Calculated properties

## lanthanum yttrium oxide (LaYO3) in R-3, at 6 gigapascals
DFT (PBEsol) results
atomic volume: 14.9 Å^3/atom

## Al3Cu6NbTi2 in P4/mmm, -1% biaxial strain parallel to (001)
DFT (PBEsol) results
atomic volume: 13.3 Å^3/atom

## Fe2RuCa3O9 in P4/mmm
vdW-DF-cx results
remark: doubtful: it includes the strain energy of another functional's geometry
formation energy per atom: -2.27 eV atom⁻¹

## In2AsSb2P5 in I-4m2
DFT-LDA results
mean density of states in a window of roughly ±0.2 eV centred on EF: 0.347 states/eV per atom

## Ru3Ag3Co2 in Amm2
HSE06 hybrid DFT results
net magnetization: 1.16 μB/atom

## Cu3Pt4Mn in Pmmm
DFT (PBEsol) results
bulk modulus: 220 GPa

## Al4Ru6SiGe in C2/m
TPSS results
reflectivity at 589 nm: 30.85 %
index of refraction n for 589 nm light: 2.774
extinction coefficient k at 589 nm: 1.343
index of refraction n for 193 nm light: 2.865
extinction coefficient k at 193 nm: 1.626

## Ni9PtPd2 in P4/mmm, at the lattice parameters of Fe2PtNi9
v2-sregTM results
net magnetization: 0.62 μB/atom